First-principles data

Task: estimate the PBEsol result for AlNi2Ti [P4/mmm].
Answer: electrical resistivity at 300 K 59 micro-ohm cm

Task: estimate the PBEsol result for RuTi2Hf [P4/mmm].
Answer: electrical resistivity at 300 K 24 micro-ohm cm

Task: estimate the PBEsol result for Ag3Te2 [P4mm].
Answer: electrical resistivity at 300 K 32 micro-ohm cm

Q: What does r²SCAN give for ZnAgHfMg [F-43m]?
A: The electrical resistivity at 300 K is 14 micro-ohm cm.

Q: What does r²SCAN give for Y3Ca [P-6m2] (remark: doubtful)?
A: The electrical resistivity at 300 K is 228 micro-ohm cm.

Q: What does PBEsol give for Mo2N [Pmmn]?
A: The electrical resistivity at 300 K is 23 micro-ohm cm.

Q: What does PBEsol give for Al3PtLa2 [R-3m]?
A: The electrical resistivity at 300 K is 32 micro-ohm cm.

Q: What does r²SCAN give for Rh5Pt [P-62m]?
A: The electrical resistivity at 300 K is 14 micro-ohm cm.

Q: What does r²SCAN give for InZnAuHf [F-43m] (remark: doubtful: two programs disagree under PBEsol)?
A: The electrical resistivity at 300 K is 54 micro-ohm cm.

Q: What does PBEsol give for RhPt [Pmmn]?
A: The electrical resistivity at 300 K is 9 micro-ohm cm.

Q: What does PBEsol give for AgPt5P [P4/mmm]?
A: The electrical resistivity at 300 K is 17 micro-ohm cm.

Task: estimate the PBEsol result for V4Pt [R-3m].
Answer: electrical resistivity at 300 K 28 micro-ohm cm

Q: What does PBEsol give for HfSc3Sb2C2 [P3m1] (remark: doubtful)?
A: The electrical resistivity at 300 K is 34 micro-ohm cm.

Q: What does r²SCAN give for ZrMgSb [P4/nmm]?
A: The electrical resistivity at 300 K is 15 micro-ohm cm.

Task: estimate the PBEsol result for HfGeS [P4/nmm].
Answer: electrical resistivity at 300 K 18 micro-ohm cm

Q: What does r²SCAN give for ZnSrSi [I4_1md]?
A: The electrical resistivity at 300 K is 74 micro-ohm cm.